First-principles data

## Si(100)-(2×1), with one NH2 and one H on each dimer, and every NH2 on the same side of the row versus amorphous SiO2 with 4.1 OH per nm², initial uptake of HfCl4 with no inhibitor, precursor at 10 Pa
transition-state theory on optB88-vdW//r2SCAN+rVV10 (no better than guessing on published processes) results
remark: r2SCAN+rVV10 missed its lab check on sticking probabilities; first steps on ideal surfaces, not a film's selectivity; one patch of a glass that a learned potential made; the slab has a lower form; this approach missed its lab check on selectivity; uptake on nitrided Si is rough
log10 of the uptake rate on nitrided Si over that on SiO2 at 150 °C: 0.0
log10 of the uptake rate on nitrided Si over that on SiO2 at 350 °C: -1.4

## bare TiN(100) slab, reaction [C4H7O]* + Mo(CO)6 → [C4H7O]Mo(CO)5* + CO at a full inhibitor layer of butanal (bound by butanal → C4H7O* + ½ H2; 5.6 per nm²), lateral cell area 1.78 nm², under 10 Pa of gas
transition-state theory on rev-vdW-DF2//r2SCAN+rVV10 results
remark: not checked against measurements; an unconfirmed saddle; the separated products may be too high; with estimated vibrations
log10 of the net turnover frequency in s⁻¹ at 150 °C, neglecting competing reactions: -31.1
log10 of the net turnover frequency in s⁻¹ at 250 °C, neglecting competing reactions: -25.6
log10 of the net turnover frequency in s⁻¹ at 350 °C, neglecting competing reactions: -21.7

## bare W(110) surface, reaction Hf(NMe2)4 → Hf(NMe2)3* + NMe2* (Hf(NMe2)4 = tetrakis(dimethylamido)hafnium) at a full inhibitor layer of aniline (bound by aniline → C6H6N* + ½ H2; 2.7 per nm²), less one molecule per cell,, simulation cell cross-section 1.48 nm²
r2SCAN+rVV10 results
remark: not checked against measurements
E(adsorbed products) − E(separated reactants): -0.27 eV

## Cu2O(100) with 5.6 bridging OH per nm² (a model of copper's native oxide), carrying the product of Mo(cht)(CO)3 → Mo(cht)(CO)2* + CO, reaction Mo(cht)(CO)2* + H2 → Mo(cht)(CO)2(H2) (which leaves the surface), 1.43 nm² cell, gas at 10 Pa
transition-state theory on r2SCAN+rVV10 results
remark: not checked against measurements; the reference surface relaxed to a lower form
log10 of the net turnover frequency in s⁻¹ at 150 °C, neglecting competing reactions: -6.1
log10 of the net turnover frequency in s⁻¹ at 250 °C, neglecting competing reactions: -4.2
log10 of the net turnover frequency in s⁻¹ at 350 °C, neglecting competing reactions: -2.8
log10 of the net turnover frequency in s⁻¹ at 450 °C, neglecting competing reactions: -1.9

## Mo(110) with a (2×1) array of threefold-coordinated O adatoms at a coverage of 0.5 ML, reaction MoO2Cl2 → MoO2Cl* + Cl* at a full inhibitor layer of aniline (bound by aniline → C6H6N* + ½ H2; 3.9 per nm²), simulation cell cross-section 1.82 nm²
r2SCAN+rVV10 results
remark: not checked against measurements; the inhibitors move aside, over an unknown barrier
E(adsorbed products) − E(separated reactants): -0.02 eV

## amorphous SiO2 with 4.1 OH per nm², reaction O-H* + Mo(MeCp)(CO)2(NO) → O-Mo(CO)2(NO)* + MeCpH (Mo(MeCp)(CO)2(NO) = dicarbonyl(methylcyclopentadienyl)(nitrosyl)molybdenum) at a full inhibitor layer of bis(dimethylamino)dimethylsilane (bound by SiMe2(NMe2)2 + H* → SiC4H12N* + C2H7N; 2.1 per nm²), 1.45 nm² cell, gas at 10 Pa
transition-state theory on rev-vdW-DF2//r2SCAN+rVV10 results
remark: not checked against measurements; from a constrained structure, not a true saddle; one patch of a glass that a learned potential made; the slab has a lower form; with estimated vibrations
log10 of the net turnover frequency in s⁻¹ at 150 °C, neglecting competing reactions: -17.3
log10 of the net turnover frequency in s⁻¹ at 250 °C, neglecting competing reactions: -14.2
log10 of the net turnover frequency in s⁻¹ at 350 °C, neglecting competing reactions: -12.1

## bare Ru(0001) surface, reaction RuO4 → RuO4* (between the inhibitors) at a full inhibitor layer of butanoic acid (bound by nPrCOOH → C4H7O2* + ½ H2; 6.3 per nm²), simulation cell cross-section 1.57 nm²
optB88-vdW//r2SCAN+rVV10 results
remark: not checked against measurements; the adsorbed precursor is ionized, so this holds only at about one per cell; the inhibitors move aside, over an unknown barrier; the top may be a constrained point on the way into the layer
ΔE‡ (from the adsorbed state): 2.58 eV

## amorphous WO3 with 4.1 OH per nm² (a model of tungsten's native oxide), reaction C4H10O3P* + H* → BuPO3H2 at a full inhibitor layer of butylphosphonic acid (bound by BuPO3H2 + OH* → PC4H10O3* + H2O; 1.4 per nm²), 1.46 nm² cell
transition-state theory on optB88-vdW//r2SCAN+rVV10 results
remark: r2SCAN+rVV10 missed its lab check on layers' densities and losses; one patch of a glass that a learned potential made; the reference surface relaxed to a lower form
Arrhenius E_a,fwd at 250 °C: 0.08 eV
log10 of the forward reaction rate constant in s⁻¹, T = 250 °C: 12.1
Arrhenius desorption energy E_des of the gaseous product, T = 250 °C: 2.49 eV
log10(k_des/s⁻¹) of the gaseous product at 250 °C: -2.8

## a-Al2O3 with an OH site density of 7.2 sites/nm², reaction [C5H7O2]* + MoCl5 → Cl* + [C5H7O2]MoCl4* at a full inhibitor layer of acetylacetone (enol) (bound by Hacac + OH* → C5H7O2* + H2O; 3.6 per nm²), less one molecule per cell,, lateral cell area 1.11 nm², under 10 Pa of gas
transition-state theory on rev-vdW-DF2//r2SCAN+rVV10 results
remark: not checked against measurements; an unconfirmed saddle; one patch of a glass that a learned potential made; the slab has a lower form; with estimated vibrations
log k (base 10, k in s⁻¹) for the surface reaction from the adsorbed state at 400 °C: 0.6

## bare cubic-phase TaN(100) with a distortion, MoCl5 adsorbed, lateral cell area 1.54 nm², under 10 Pa of gas
transition-state theory on r2SCAN+rVV10 results
remark: not checked against measurements; a structure isn't fully relaxed; includes a rearrangement of the surface; the ideal slab's distortion is peculiar to this cell
log10 θ_eq of the intact molecule at 250 °C, neglecting reactions: 0.0

## (0001) surface of β-Si3N4 bearing 6.0 Si-H bonds and 6.0 NH groups per square nanometer, reaction Si-H* + Hf(NMe2)4 → Si-NMe2* + HfH(NMe2)3 (Hf(NMe2)4 = tetrakis(dimethylamido)hafnium), simulation cell cross-section 1.50 nm²
rev-vdW-DF2//r2SCAN+rVV10 results
remark: not checked against measurements
E(adsorbed products) − E(separated reactants): 0.16 eV
energy of the separated products relative to the separated reactants: 0.35 eV
E_des of the gaseous product: 0.19 eV

## bare Co(0001) surface, reaction RuCp2 → C10H9Ru* + H* (by C-H scission; RuCp2 = bis(cyclopentadienyl)ruthenium), simulation cell cross-section 0.84 nm²
optB88-vdW//r2SCAN+rVV10 results
remark: not checked against measurements
energy change from isolated reactants to adsorbed products, surface annealed: -1.11 eV

## a-HfO2 with an OH site density of 6.7 sites/nm², reaction Hf(NMe2)4 → HfC8H24N4(H)* (in which the surface's O-H bond parts, with what it took from the surface in brackets; Hf(NMe2)4 = tetrakis(dimethylamido)hafnium) at a full inhibitor layer of FC6H4NH2 (bound by FC6H4NH2 + OH* → C6H5NF* + H2O; 3.3 per nm²), less one molecule per cell,, lateral cell area 1.19 nm², under 10 Pa of gas
transition-state theory on HSE06-D3(BJ)//r2SCAN+rVV10 results
remark: not checked against measurements; from a constrained structure, not a true saddle; one patch of a glass that a learned potential made; the product can fall back, so it assumes a further step that takes 1 s; with estimated vibrations
log10 of the net turnover frequency in s⁻¹ at 150 °C, neglecting competing reactions: -6.1
log10 of the net turnover frequency in s⁻¹ at 250 °C, neglecting competing reactions: -8.9
log10 of the net turnover frequency in s⁻¹ at 350 °C, neglecting competing reactions: -10.8

## bare Cu(111) surface, reaction Hf(MeCp)2Me2 → Hf(MeCp)2Me* + Me* (Hf(MeCp)2Me2 = dimethylbis(methylcyclopentadienyl)hafnium) at a full inhibitor layer of aniline (bound by aniline → C6H6N* + ½ H2; 5.4 per nm²), lateral cell area 1.48 nm², under 10 Pa of gas
transition-state theory on rev-vdW-DF2//r2SCAN+rVV10 results
remark: not checked against measurements; a higher saddle may lie on the way; a surface atom is drawn up, over an unknown barrier; from a constrained structure, not a true saddle; the product can fall back, so it assumes a further step that takes 1 s; with estimated vibrations
log10 of the net turnover frequency in s⁻¹ at 150 °C, neglecting competing reactions: -37.1
log10 of the net turnover frequency in s⁻¹ at 250 °C, neglecting competing reactions: -32.7
log10 of the net turnover frequency in s⁻¹ at 350 °C, neglecting competing reactions: -29.7

## bare W-terminated (0001) surface of WC, reaction Hf(NEtMe)4 → C12H31HfN4* + H* (by C-H scission; Hf(NEtMe)4 = tetrakis(ethylmethylamido)hafnium), simulation cell cross-section 0.88 nm²
r2SCAN+rVV10 results
remark: not checked against measurements
energy change from isolated reactants to adsorbed products, surface annealed: -4.57 eV

## hexagonal-phase La2O3(0001) hydroxylated to 10.0 OH groups/nm², reaction [C4H9S]* + Ru(tmm)(CO)3 → [C4H9S]Ru(tmm)(CO)2* + CO (Ru(tmm)(CO)3 = tricarbonyl(trimethylenemethane)ruthenium) at a full inhibitor layer of butanethiol (bound by BuSH + OH* → C4H9S* + H2O; 5.8 per nm²), lateral cell area 1.20 nm², under 10 Pa of gas
transition-state theory on rev-vdW-DF2//r2SCAN+rVV10 results
remark: not checked against measurements; from a constrained structure, not a true saddle; the final products' energy is unknown; the slab has a lower form; the surface has many forms, and lower ones may exist; with estimated vibrations
log10 of the net turnover frequency in s⁻¹ at 150 °C, neglecting competing reactions: -74.9
log10 of the net turnover frequency in s⁻¹ at 250 °C, neglecting competing reactions: -60.8
log10 of the net turnover frequency in s⁻¹ at 350 °C, neglecting competing reactions: -51.2

## hydroxylated wurtzite ZnO(0001), with 5.6 bridging OH per nm², reaction O-H* + MoCl5 → O-MoCl4* + HCl, 1.08 nm² cell
r2SCAN+rVV10 results
remark: the polar slab has an unscreened field; the saddle may be that of another motion
q_Bader of the reacting Mo atom at the transition state: 2.20 e
q_Bader of the reacting Cl atom at the transition state: -0.32 e

## silicon (100)-(2×1) surface in which every dimer carries one OH group and one hydrogen atom (OH always on the same side of the row), tricarbonyl(2,3-dimethylbutadiene)ruthenium adsorbed, simulation cell cross-section 1.18 nm²
transition-state theory on HSE06-D3(BJ)//r2SCAN+rVV10 results
remark: not checked against measurements
Arrhenius activation energy of molecular desorption at 250 °C: 0.62 eV
base-10 logarithm of the rate constant for desorption of the intact molecule in s⁻¹ at 150 °C: 10.7
base-10 logarithm of the rate constant for desorption of the intact molecule in s⁻¹ at 250 °C: 12.1
base-10 logarithm of the rate constant for desorption of the intact molecule in s⁻¹ at 350 °C: 13.1

## amorphous MoO3 with 4.1 OH per nm² (a model of molybdenum's native oxide), reaction C4H12NOSi* + H* → C4H13NOSi at a full inhibitor layer of bis(dimethylamino)dimethylsilane (bound by SiMe2(NMe2)2 + H* → SiC4H12N* + C2H7N; 2.0 per nm²), 1.46 nm² cell
transition-state theory on optB88-vdW//r2SCAN+rVV10 results
remark: r2SCAN+rVV10 missed its lab check on layers' densities and losses; one patch of a glass that a learned potential made
log10 of the net turnover frequency in s⁻¹ at 150 °C, neglecting competing reactions: -6.5
log10 of the net turnover frequency in s⁻¹ at 250 °C, neglecting competing reactions: -1.8
log10 of the net turnover frequency in s⁻¹ at 350 °C, neglecting competing reactions: 0.9
log10 of the net turnover frequency in s⁻¹ at 450 °C, neglecting competing reactions: 2.7

## OH-functionalized 4H-SiC(0001) with one group on each top-layer Si atom, reaction O-H* + RuCp2 → O-Ru(C5H5)* + CpH (RuCp2 = bis(cyclopentadienyl)ruthenium), lateral cell area 0.98 nm², under 10 Pa of gas
transition-state theory on r2SCAN+rVV10 results
remark: this method missed its lab check on sticking probabilities; a lower path may exist; on the hexagonally stacked one of this polytype's two terraces
log10 of the net turnover frequency in s⁻¹ at 150 °C, neglecting competing reactions: -29.0
log10 of the net turnover frequency in s⁻¹ at 250 °C, neglecting competing reactions: -23.5
log10 of the net turnover frequency in s⁻¹ at 350 °C, neglecting competing reactions: -19.7
log10 of the net turnover frequency in s⁻¹ at 450 °C, neglecting competing reactions: -16.9

## disordered RuO2/Ru(0001) with 3.8 OH nm⁻², a stand-in for ruthenium's native oxide, bis(ethylcyclopentadienyl)ruthenium adsorbed on a full inhibitor layer of pyridine (bound by pyridine → pyridine*; 1.9 per nm²), simulation cell cross-section 1.57 nm²
transition-state theory on optB88-vdW//r2SCAN+rVV10 results
remark: not checked against measurements; its electronic state is in doubt; one patch of a glass that a learned potential made; the reference layer relaxed to a lower form; with estimated vibrations
Arrhenius activation energy of molecular desorption at 250 °C: 1.28 eV
base-10 logarithm of the rate constant for desorption of the intact molecule in s⁻¹ at 150 °C: 3.0
base-10 logarithm of the rate constant for desorption of the intact molecule in s⁻¹ at 250 °C: 5.9
base-10 logarithm of the rate constant for desorption of the intact molecule in s⁻¹ at 350 °C: 7.9